Simulation summary

formula & case & method & remark & result \\
\hline
In-Ga-Zn oxide (amorphous, 3:2:1 metal atomic ratio) & O atom (bonded to 3 In and 1 Zn at 1.98 to 2.30 Å), defect-free, quenched sample 8 & r2SCAN with semicore states & such values missed their lab check; a learned potential made the glass & ¹⁷O QCC (C_Q) -1.09 MHz \\
amorphous indium-gallium oxide (2:1 In:Ga) & O atom (bonded to 3 In and 1 Ga; 2.42 Å from the defect) at an O vacancy (charge +2; the missing O was bonded to 2 In and 2 Ga; nearest metals Ga at 2.3 Å, Ga at 2.3 Å, In at 2.4 Å, In at 2.4 Å and In at 3.6 Å) & LAK on r2SCAN geometries & such values missed their lab check; a learned potential made the glass & ¹⁷O QCC (C_Q) -2.76 MHz \\
amorphous indium-zinc oxide (2:1 In:Zn) & O atom (bonded to 2 In and 1 Zn; to 3 In and 1 Zn without the defect; 2.99 Å from the defect) at interstitial H (charge +1; as a hydroxyl; nearest metals Zn at 2.4 Å, In at 2.6 Å, Zn at 2.8 Å, In at 2.9 Å and In at 2.9 Å) & LAK on r2SCAN geometries & such values missed their lab check; a learned potential made the glass & ¹⁷O QCC (C_Q) 3.13 MHz \\
amorphous gallium-zinc oxide (1:1 Ga:Zn) & O atom (bonded to 2 Ga and 1 Zn; 3.20 Å from the defect) at an O vacancy (charge 0; the missing O was bonded to 2 Ga and 1 Zn; nearest metals Ga at 1.6 Å, Zn at 1.7 Å, Ga at 2.8 Å, Zn at 3.0 Å and Ga at 3.2 Å) & LAK on r2SCAN geometries & such values missed their lab check; a learned potential made the glass & ¹⁷O QCC (C_Q) 5.03 MHz \\
In-Ga-Zn oxide (amorphous, 2:1:2 metal atomic ratio) & O atom (bonded to 3 In; 3.52 Å from the defect) at an O vacancy (charge 0; the missing O was bonded to 2 In and 1 Ga; nearest metals In at 1.5 Å, In at 2.0 Å, Ga at 2.1 Å, Ga at 3.2 Å and Zn at 3.4 Å) & LAK on r2SCAN geometries & such values missed their lab check; a learned potential made the glass & ¹⁷O QCC (C_Q) 3.95 MHz \\
amorphous indium-zinc oxide (1:2 In:Zn) & O atom (bonded to 2 In and 2 Zn; to 1 In and 3 Zn without the defect; 2.90 Å from the defect) at interstitial H (charge -1; as a hydroxyl; nearest metals Zn at 2.3 Å, Zn at 2.5 Å, In at 2.6 Å, In at 2.6 Å and In at 2.8 Å) & LAK on r2SCAN geometries & such values missed their lab check; a learned potential made the glass; it may ionize in a larger cell; metals trap two of the electrons, and in HSE06 such forms are almost never as stable as charge +1; includes a lasting rearrangement of the glass & ¹⁷O QCC (C_Q) -2.73 MHz \\
amorphous indium-gallium oxide (3:1 In:Ga) & O atom (bonded to 3 In and 1 Ga; 2.96 Å from the defect) at an O vacancy holding one H (charge +1; as H on metal; the missing O was bonded to 4 In; nearest metals In at 2.0 Å, In at 2.2 Å, In at 2.4 Å, In at 2.6 Å and In at 3.3 Å) & r²SCAN & such values missed their lab check; a learned potential made the glass & ¹⁷O QCC (C_Q) -1.43 MHz; quadrupole asymmetry parameter η 0.05 \\
amorphous gallium-zinc oxide (1:2 Ga:Zn) & O atom (bonded to 4 Zn at 1.89 to 2.12 Å), defect-free, quenched sample 4 & r2SCAN with semicore states & such values missed their lab check; a learned potential made the glass; the sign means little, as η is near 1 & ¹⁷O QCC (C_Q) 2.16 MHz \\
In-Ga-Zn oxide (amorphous, 3:1:1 metal atomic ratio) & O atom (bonded to 2 In and 2 Zn; 3.79 Å from the defect) at an O vacancy holding one H (charge -1; as H on metal; the missing O was bonded to 2 In, 1 Ga and 1 Zn; nearest metals Zn at 2.0 Å, Ga at 2.1 Å, In at 2.3 Å, In at 2.5 Å and In at 3.2 Å) & LAK on r2SCAN geometries & such values missed their lab check; a learned potential made the glass; it may ionize in a larger cell; metals trap two of the electrons, and in HSE06 such forms are almost never as stable as charge +1 & ¹⁷O QCC (C_Q) 3.51 MHz \\
amorphous In-Ga oxide (In:Ga = 1:2) & O atom (bonded to 3 In and 1 Ga; 3.81 Å from the defect) at an O vacancy holding one H (charge +1; as H on metal; the missing O was bonded to 1 In and 2 Ga; nearest metals Ga at 1.7 Å, In at 2.0 Å, Ga at 2.6 Å, Ga at 3.3 Å and In at 3.4 Å) & LAK on r2SCAN geometries & such values missed their lab check; a learned potential made the glass & ¹⁷O QCC (C_Q) 1.95 MHz \\
low-density non-crystalline InGaZnO$_4$ (mass density 5.53 g/cm³) & O atom (bonded to 1 Ga and 2 Zn; 3.67 Å from the defect) at an O vacancy with one H 2.6 Å away (charge -1; as H on metal; the missing O was bonded to 2 In and 1 Zn; the metals nearest to the vacant site are In at 1.5 Å, In at 1.9 Å, Zn at 3.3 Å, Zn at 3.4 Å and Zn at 3.5 Å) & LAK on r2SCAN geometries & such values missed their lab check; a learned potential made the glass; the structure isn't a minimum in HSE06; metals trap two of the electrons, and in HSE06 such forms are almost never as stable as charge +1 & ¹⁷O QCC (C_Q) -4.34 MHz \\
In-Ga-Zn oxide (amorphous, 1:3:6 metal atomic ratio) & O atom (bonded to 1 In, 1 Ga and 2 Zn; 2.36 Å from the defect) at interstitial H (charge -1; as H on metal; nearest metals Zn at 1.6 Å, Zn at 1.9 Å, Zn at 2.7 Å, Ga at 2.9 Å and Zn at 3.3 Å) & LAK on r2SCAN geometries & such values missed their lab check; a learned potential made the glass; usually not the lowest form at this charge; includes a lasting rearrangement of the glass & ¹⁷O QCC (C_Q) 3.90 MHz \\
In-Ga-Zn oxide (amorphous, 1:3:2 metal atomic ratio) & O atom (bonded to 2 In and 2 Zn; 2.99 Å from the defect) at an O vacancy (charge 0; the missing O was bonded to 1 In and 2 Zn; nearest metals Zn at 1.8 Å, In at 1.8 Å, Zn at 1.8 Å, In at 3.4 Å and In at 3.4 Å) & LAK on r2SCAN geometries & such values missed their lab check; a learned potential made the glass & ¹⁷O QCC (C_Q) -0.73 MHz \\
amorphous gallium-zinc oxide (5:1 Ga:Zn) & O atom (bonded to 2 Ga; 3.63 Å from the defect) at an O vacancy (charge 0; the missing O was bonded to 3 Ga; nearest metals Ga at 1.5 Å, Ga at 1.6 Å, Ga at 2.1 Å, Ga at 3.6 Å and Ga at 3.7 Å) & LAK on r2SCAN geometries & such values missed their lab check; a learned potential made the glass & ¹⁷O QCC (C_Q) 4.37 MHz \\
In-Ga-Zn oxide (amorphous, 1:1:2 metal atomic ratio) & O atom (bonded to 1 In and 2 Zn; to 2 In and 2 Zn without the defect; 3.56 Å from the defect) at an O vacancy holding one H (charge -1; as H on metal; the missing O was bonded to 2 In and 2 Zn; nearest metals Zn at 1.7 Å, Zn at 2.0 Å, In at 2.1 Å, In at 2.1 Å and In at 3.1 Å) & LAK on r2SCAN geometries & such values missed their lab check; a learned potential made the glass; it may ionize in a larger cell; metals trap two of the electrons, and in HSE06 such forms are almost never as stable as charge +1 & ¹⁷O QCC (C_Q) -3.65 MHz \\
amorphous indium-zinc oxide (5:1 In:Zn) & O atom (bonded to 4 In and 1 Zn; 3.34 Å from the defect) at an O vacancy holding two H (charge +2; as one H on metal and a hydroxyl; the missing O was bonded to 2 In and 1 Zn; nearest metals Zn at 1.8 Å, In at 2.2 Å, In at 2.5 Å, In at 3.4 Å and In at 3.4 Å) & HSE06 on r2SCAN geometries & such values missed their lab check; a learned potential made the glass & ¹⁷O QCC (C_Q) -1.75 MHz \\